## NbRaF$_{6}$ (space group #166)
r²SCAN results
remark: the magnetic order is undecided
maximum local moment m$_{max}$: 0.48 Bohr magnetons
saturation magnetic polarisation J$_{s}$: 0.09 T
energy by which FM order is favored over the best competing order: 0.0 meV per magnetic atom

## Al$_{7}$Rh$_{6}$ (space group #166)
PBE results
theoretical density: 7.20 g cm⁻³
energy above the convex hull of competing phases: 20 meV per atom
energy of cohesion: 5.49 eV atom⁻¹
D(E$_{F}$): 0.24 per eV per atom

## AlCdKSb$_{2}$ (space group #67)
r2SCAN+rVV10 results
calculated bandgap: 0.35 eV

## Al$_{4}$Ni$_{15}$Sb (space group #123)
r²SCAN results
theoretical density: 8.17 g cm⁻³
energy above the convex hull of competing phases: 7 meV per atom
energy of cohesion: 4.69 eV atom⁻¹
D(E$_{F}$): 0.53 per eV per atom